DFT-r2SCAN gives rhombohedral HfSc2SrO6 (R32) a mh* (harmonic average over directions) of 0.867 m_0.
PBE+D3(BJ) gives trigonal Hf2S3Se (P3m1) (biaxial ε∥ = +1.5%, (0001) plane) a mh* (harmonic average over directions) of 0.311 m_0, a strain energy per atom of 4.271 meV/atom and a mean biaxial stress (tension positive) of 2.296 GPa.